Calculated properties

With DFT-r2SCAN, we obtain for a neutral Ag vacancy in Ca2Ag in I4/mcm (24-atom cell) a density of states within about 0.4 eV of the Fermi level of 0.756 states/eV per atom.
Calculations on neutral Ag_Au (next to 6 Ba and 1 Pd) in Ag1 Au2 Ba6 Pd1 in R3 (30-atom supercell) with vdW-DF-cx yield a density of states within about 0.4 eV of the Fermi level of 0.599 states/eV per atom.
Calculations on a Ru1 Ti4(10-10) slab in R-3m (6.4-Å-thick slab) with HSE03 yield a work function of 3.44 eV.
With r²SCAN+D3(BJ)-ATM, we obtain for La2 O5 Sr2 in Cmce a volume of 15.8 Å³ per atom.